1. rutile TiO2 (P42/mnm), Ag on Ti's site, charge -2, spin 1/2, about C2h symmetry, nucleus: O with 2 Ti at 1.81 to 1.85 Å and 1 Ag at 2.30 Å, 2.3 Å from the atom with the most spin, mean of 2 alike: PBEsol on HSE06 geometries (remark: the sign means little, as η is near 1) quadrupole coupling eQVzz/h of ¹⁷O 0.96 MHz
2. orthorhombic HfO$_{2}$ (Pca2$_{1}$, No. 29), Al dopant on a Hf site next to H in an interstitial position, charge +1, spin 1/2, about C1 symmetry, nucleus: O with 3 Hf at 2.08 to 2.20 Å and 1 O at 2.29 Å, 2.29 Å from the atom with the most spin: r²SCAN on HSE06 geometries (remark: a lower, rearranged state exists; the electron may be partly the host's own) quadrupole coupling eQVzz/h of ¹⁷O -4.24 MHz, net spin on the atom (in its Voronoi cell) 0.329 electrons
3. corundum (Al$_{2}$O$_{3}$), Ir in an interstitial position, charge +2, spin 1/2, about Ci symmetry, nucleus: O with 4 Al at 1.90 to 2.15 Å and 1 Ir at 2.03 Å, 2.03 Å from the atom with the most spin, mean of 4 alike: r²SCAN on HSE06 geometries quadrupole coupling eQVzz/h of ¹⁷O -4.06 MHz, net spin on the atom (in its Voronoi cell) 0.004 electrons
4. monoclinic ZrO2 (P21/c), C on O's site next to Y on Zr's site, charge 0, spin 1/2, on the O site with 3 Zr at a mean 2.09 Å, about C1 symmetry, nucleus: O with 1 C at 1.44 Å and 3 Zr at 2.24 to 2.26 Å, 1.44 Å from the atom with the most spin: r²SCAN on HSE06 geometries quadrupole coupling eQVzz/h of ¹⁷O -7.24 MHz, net spin on the atom (in its Voronoi cell) 0.076 electrons
5. ordered Hf$_{0.5}$Zr$_{0.5}$O$_{2}$ (Pc, No. 7), C dopant on an O site next to a C dopant on an O site, polar orthorhombic phase, Hf and Zr in alternate (001) planes, charge +1, spin 1/2, on the O site with 2 Hf and 2 Zr at a mean 2.19 Å and the O site with 2 Hf and 2 Zr at a mean 2.19 Å, about C1 symmetry, nucleus: O with 2 Hf at 2.05 to 2.12 Å and 1 Zr at 2.06 Å, 2.71 Å from the atom with the most spin: r²SCAN on HSE06 geometries (remark: this charge is never the stable one) quadrupole coupling eQVzz/h of ¹⁷O 1.23 MHz, net spin on the atom (in its Voronoi cell) 0.029 electrons